[r²SCAN] InNb₄C₂P (#187): DOS at EF = 0.46 per eV per atom
[r²SCAN] AcInIO6 (P312): DOS at EF = 0.074 per eV per atom
[r²SCAN] CaHf2Zn9 (R-3m): DOS at EF = 0.43 per eV per atom
[r²SCAN] LaY5Au4 (P4/mmm): DOS at EF = 0.76 per eV per atom
[r²SCAN] AgLaCaSi₃ (#69): DOS at EF = 0.41 per eV per atom
[r²SCAN] Pd₄MgLa₂Ge₃ (#115): DOS at EF = 0.45 per eV per atom
[r²SCAN] Hf5Ga3B (P63/mcm): DOS at EF = 0.53 per eV per atom
[r²SCAN] Sn₃AuCa₃Ge₂ (#189): DOS at EF = 0.37 per eV per atom